Within rev-vdW-DF2, MoF6 adsorbed on bare Cu(100) (coverage 0.99 per nm², intact) is found to have a d_min(F_ads-Cu_surf) of 2.09 angstrom.